Calculated properties

At the PBEsol on HSE06 geometries level, an Y–La defect pair (YHf–LaHf) in monoclinic HfO₂ (P2₁/c) (charge -1, spin 1/2, about C1 symmetry, nucleus: O with 1 O at 2.13 Å, 3 Hf at 2.20 to 2.21 Å and 1 Y at 2.46 Å, 2.13 Å from the atom with the most spin) (remark: this charge is never the stable one) shows an isotropic ¹⁷O hyperfine constant A_iso of -47.6 MHz, a uniaxial hyperfine constant b of the oxygen-17 nucleus (A∥ = a + 2b) of -55.2 MHz, an eQV_zz/h at the ¹⁷O nucleus of -4.97 MHz and a net spin within the atom's Voronoi cell of 0.351 electrons.
According to HSE06 hybrid DFT, a La–Ga defect pair (LaAl–GaAl) in corundum (Al₂O₃) (charge -1, spin 1/2, about C1 symmetry, nucleus: O with 3 Al at 1.84 to 1.97 Å, 2.28 Å from the atom with the most spin) (remark: this charge is never the stable one) has an isotropic ¹⁷O hyperfine constant A_iso of -47.1 MHz, a uniaxial hyperfine constant b of the oxygen-17 nucleus (A∥ = a + 2b) of -5.03 MHz, an eQV_zz/h at the ¹⁷O nucleus of 2.93 MHz, an asymmetry parameter η of 0.47, a net spin within the atom's Voronoi cell of 0.036 electrons and a s-orbital spin population in the atom's PAW sphere of 0.005 electrons.
According to HSE06 hybrid DFT, a Sr–N defect pair (SrHf–NO) in HfO₄Zr (Pc) (polar orthorhombic phase, Hf and Zr in alternate (001) planes, charge +2, spin 1/2, on the O site with 2 Hf and 1 Zr at a mean 2.11 Å, about C1 symmetry, nucleus: O with 1 N at 1.35 Å, 2 Hf at 2.35 Å and 2 Zr at 2.48 to 2.51 Å, 1.35 Å from the atom with the most spin) has an isotropic ¹⁷O hyperfine constant A_iso of -18.6 MHz, a uniaxial hyperfine constant b of the oxygen-17 nucleus (A∥ = a + 2b) of -30.6 MHz, an eQV_zz/h at the ¹⁷O nucleus of -11.7 MHz, an asymmetry parameter η of 0.28, a net spin within the atom's Voronoi cell of 0.162 electrons and a s-orbital spin population in the atom's PAW sphere of 0.003 electrons.
At the r2SCAN on HSE06 geometries level, a vacancy–Ti defect pair (VO–TiZr) in monoclinic O₂Zr (charge +1, spin 1/2, on the O site with 3 Zr at a mean 2.09 Å, about C1 symmetry, nucleus: O with 1 Ti at 2.12 Å and 3 Zr at 2.14 to 2.25 Å, 2.12 Å from the atom with the most spin) (remark: in a test radical the isotropic part was over 25% off the all-electron value) shows an isotropic ¹⁷O hyperfine constant A_iso of -6.33 MHz and a uniaxial hyperfine constant b of the oxygen-17 nucleus (A∥ = a + 2b) of -2.72 MHz.